Calculated properties

We ran PBEsol+DMFT on Mn2Co3RuSn2 (Fmmm) and found that its maximum long-time d-shell magnetic moment in the paramagnetic phase is 3.654 Bohr magnetons and its largest instantaneous d-shell magnetic moment is 3.791 Bohr magnetons.

We ran PBEsol+DMFT on LaFe2C2 (Fmmm) and found that its maximum long-time d-shell magnetic moment in the paramagnetic phase is 0.193 Bohr magnetons, its largest instantaneous d-shell magnetic moment is 1.711 Bohr magnetons and its ratio of the quasiparticle effective mass to the band mass is 1.244.

We ran PBEsol+DMFT on TaMoIr2 (I-4m2, tetragonal) and found that its maximum long-time d-shell magnetic moment in the paramagnetic phase is 0.207 Bohr magnetons, its largest instantaneous d-shell magnetic moment is 1.776 Bohr magnetons and its ratio of the quasiparticle effective mass to the band mass is 1.083.

When HfCrC (P3m1, trigonal) is calculated with PBEsol+DMFT, the maximum long-time d-shell magnetic moment in the paramagnetic phase is 0.908 Bohr magnetons, the largest instantaneous d-shell magnetic moment is 2.182 Bohr magnetons and the ratio of the quasiparticle effective mass to the band mass is 1.786.

We ran PBEsol+DMFT on TiSe2 (P42/mnm) and found that its maximum long-time d-shell magnetic moment in the paramagnetic phase is 0.020 Bohr magnetons, its largest instantaneous d-shell magnetic moment is 1.499 Bohr magnetons and its ratio of the quasiparticle effective mass to the band mass is 1.105.

When WV2N (C2/m, monoclinic) is calculated with PBEsol+DMFT, the maximum long-time d-shell magnetic moment in the paramagnetic phase is 0.163 Bohr magnetons, the largest instantaneous d-shell magnetic moment is 1.798 Bohr magnetons and the ratio of the quasiparticle effective mass to the band mass is 1.212.

We ran PBEsol+DMFT on Ta3Cr2 (I4/mmm, tetragonal) and found that its maximum long-time d-shell magnetic moment in the paramagnetic phase is 0.337 Bohr magnetons, its largest instantaneous d-shell magnetic moment is 1.892 Bohr magnetons and its ratio of the quasiparticle effective mass to the band mass is 1.217.

We ran PBEsol+DMFT on Sr2Ni2Ru2Si3Ge (C2, monoclinic) (under biaxial strain of +1.5% in the (001) plane) and found that its maximum long-time d-shell magnetic moment in the paramagnetic phase is 0.064 Bohr magnetons, its largest instantaneous d-shell magnetic moment is 1.412 Bohr magnetons and its ratio of the quasiparticle effective mass to the band mass is 1.111.

We ran PBEsol+DMFT on K2MnF2Cl4 (I4/mmm, tetragonal) and found that its maximum long-time d-shell magnetic moment in the paramagnetic phase is 3.144 Bohr magnetons and its largest instantaneous d-shell magnetic moment is 3.336 Bohr magnetons.

We ran PBEsol+DMFT on hexagonal InFeO3 (at p = 9 GPa) (remark: not the ground state) and found that its maximum long-time d-shell magnetic moment in the paramagnetic phase is 4.653 Bohr magnetons and its largest instantaneous d-shell magnetic moment is 4.684 Bohr magnetons.

We ran PBEsol+DMFT on Ni5PTe2 (I4/mmm, tetragonal) and found that its maximum long-time d-shell magnetic moment in the paramagnetic phase is 0.075 Bohr magnetons, its largest instantaneous d-shell magnetic moment is 0.993 Bohr magnetons and its ratio of the quasiparticle effective mass to the band mass is 1.333.

When RuPtO4 (Cmmm, orthorhombic) is calculated with PBEsol+DMFT, the maximum long-time d-shell magnetic moment in the paramagnetic phase is 1.281 Bohr magnetons and the largest instantaneous d-shell magnetic moment is 1.855 Bohr magnetons.

When Ti3S2Se4 (P3m1, trigonal) (under biaxial strain of -0.5% in the (0001) plane) is calculated with PBEsol+DMFT, the maximum long-time d-shell magnetic moment in the paramagnetic phase is 0.066 Bohr magnetons, the largest instantaneous d-shell magnetic moment is 1.476 Bohr magnetons and the ratio of the quasiparticle effective mass to the band mass is 1.096.

We ran PBEsol+DMFT on MgVGe (P4/nmm, tetragonal) and found that its maximum long-time d-shell magnetic moment in the paramagnetic phase is 0.332 Bohr magnetons, its largest instantaneous d-shell magnetic moment is 1.931 Bohr magnetons and its ratio of the quasiparticle effective mass to the band mass is 1.382.

When L21 Co2MnGa (+1.6% [110] uniaxial strain, lateral dimensions fixed) is calculated with PBEsol+DMFT, the maximum long-time d-shell magnetic moment in the paramagnetic phase is 3.318 Bohr magnetons and the largest instantaneous d-shell magnetic moment is 3.524 Bohr magnetons.

When HfZrMoGa (P4mm) is calculated with PBEsol+DMFT, the maximum long-time d-shell magnetic moment in the paramagnetic phase is 0.088 Bohr magnetons, the largest instantaneous d-shell magnetic moment is 1.699 Bohr magnetons and the ratio of the quasiparticle effective mass to the band mass is 1.050.

We ran PBEsol+DMFT on Nb2Rh2BiSb (P-4m2, tetragonal) and found that its maximum long-time d-shell magnetic moment in the paramagnetic phase is 0.672 Bohr magnetons, its largest instantaneous d-shell magnetic moment is 1.884 Bohr magnetons and its ratio of the quasiparticle effective mass to the band mass is 1.291.

When NbWCN (I4_1md, tetragonal) is calculated with PBEsol+DMFT, the maximum long-time d-shell magnetic moment in the paramagnetic phase is 0.031 Bohr magnetons, the largest instantaneous d-shell magnetic moment is 1.616 Bohr magnetons and the ratio of the quasiparticle effective mass to the band mass is 1.035.

When CoCu2Ag2 (P3m1, trigonal) (at p = 16 GPa) is calculated with PBEsol+DMFT, the maximum long-time d-shell magnetic moment in the paramagnetic phase is 1.342 Bohr magnetons, the largest instantaneous d-shell magnetic moment is 1.699 Bohr magnetons and the ratio of the quasiparticle effective mass to the band mass is 4.466.

We ran PBEsol+DMFT on TiCoCuAl (Pmmm) and found that its maximum long-time d-shell magnetic moment in the paramagnetic phase is 0.222 Bohr magnetons, its largest instantaneous d-shell magnetic moment is 1.636 Bohr magnetons and its ratio of the quasiparticle effective mass to the band mass is 1.270.

When TiGe (P63/mmc) is calculated with PBEsol+DMFT, the maximum long-time d-shell magnetic moment in the paramagnetic phase is 0.088 Bohr magnetons, the largest instantaneous d-shell magnetic moment is 1.560 Bohr magnetons and the ratio of the quasiparticle effective mass to the band mass is 1.139.

We ran PBEsol+DMFT on La2FeAlO6 (I4/m, tetragonal) (under biaxial strain of +3% in the (001) plane) (remark: not the ground state) and found that its maximum long-time d-shell magnetic moment in the paramagnetic phase is 4.690 Bohr magnetons and its largest instantaneous d-shell magnetic moment is 4.718 Bohr magnetons.

When LiLa2FeO6 (R-3, rhombohedral) is calculated with PBEsol+DMFT (remark: not the ground state), the maximum long-time d-shell magnetic moment in the paramagnetic phase is 2.822 Bohr magnetons and the largest instantaneous d-shell magnetic moment is 3.091 Bohr magnetons.

When LiNiP (P4/nmm, tetragonal) is calculated with PBEsol+DMFT, the maximum long-time d-shell magnetic moment in the paramagnetic phase is 0.080 Bohr magnetons, the largest instantaneous d-shell magnetic moment is 1.015 Bohr magnetons and the ratio of the quasiparticle effective mass to the band mass is 1.206.

We ran PBEsol+DMFT on AgNi2AlO4 (I-42m, tetragonal) (under biaxial strain of +1.2% in the (110) plane) and found that its maximum long-time d-shell magnetic moment in the paramagnetic phase is 1.898 Bohr magnetons and its largest instantaneous d-shell magnetic moment is 1.930 Bohr magnetons.

We ran PBEsol+DMFT on ZrTiC (C2/m) and found that its maximum long-time d-shell magnetic moment in the paramagnetic phase is 0.110 Bohr magnetons, its largest instantaneous d-shell magnetic moment is 1.554 Bohr magnetons and its ratio of the quasiparticle effective mass to the band mass is 1.079.

We ran PBEsol+DMFT on MnCo2Al (Fm-3m) and found that its maximum long-time d-shell magnetic moment in the paramagnetic phase is 3.230 Bohr magnetons and its largest instantaneous d-shell magnetic moment is 3.456 Bohr magnetons.

When Mn5NiSn2N2 (I4/mmm, tetragonal) is calculated with PBEsol+DMFT, the maximum long-time d-shell magnetic moment in the paramagnetic phase is 3.091 Bohr magnetons and the largest instantaneous d-shell magnetic moment is 3.363 Bohr magnetons.

We ran PBEsol+DMFT on FeCo3S4 (I-42m, tetragonal) and found that its maximum long-time d-shell magnetic moment in the paramagnetic phase is 0.561 Bohr magnetons, its largest instantaneous d-shell magnetic moment is 2.007 Bohr magnetons and its ratio of the quasiparticle effective mass to the band mass is 1.522.

When Hf2TiN3 (I4/mmm) is calculated with PBEsol+DMFT, the maximum long-time d-shell magnetic moment in the paramagnetic phase is 0.164 Bohr magnetons, the largest instantaneous d-shell magnetic moment is 1.469 Bohr magnetons and the ratio of the quasiparticle effective mass to the band mass is 1.154.

When TaV5N3 (Cm) is calculated with PBEsol+DMFT, the maximum long-time d-shell magnetic moment in the paramagnetic phase is 0.167 Bohr magnetons, the largest instantaneous d-shell magnetic moment is 1.820 Bohr magnetons and the ratio of the quasiparticle effective mass to the band mass is 1.286.

We ran PBEsol+DMFT on Hf2NbSb (P4/mmm) and found that its maximum long-time d-shell magnetic moment in the paramagnetic phase is 0.081 Bohr magnetons, its largest instantaneous d-shell magnetic moment is 1.701 Bohr magnetons and its ratio of the quasiparticle effective mass to the band mass is 1.051.